Computed values

compound; symmetry; method; remark; hole eff. mass (directional harmonic avg.) [m₀]
NbAl₃O₇; Cmcm, #63; HSE06; doubtful; 2.081